Computed values

Formula; Space group; Case; Method; Remark; Result
Zr3Co2Cu3; P-62m; -; EAM (force field); doubtful: it relaxed to a cell whose proportions differ from the given one's by over 8%; average volume per atom 15.3 A^3/atom
V3Ru; Cmcm; Ta substituting for V (site 1 of 2), 4.17% Ta; DFT-r2SCAN; -; near-Fermi-level density of states (DOS, window half-width ≈ 0.4 eV) 0.658 states/eV per atom
Pb₇SnS₆Se₂; P2/m, #10; P(S) (next to 4 Pb and 2 Sn), 1 in 12; EV93; -; "calculated maximum gap around the Fermi energy 0.454 eV; calculated energy separation between the highest filled and lowest empty states 0.000 eV"
V₅Ir₄Pt; P4/mmm, #123; -; SevenNet-l3i5 (machine-learned potential); -; formation energy per atom -0.51 eV per atom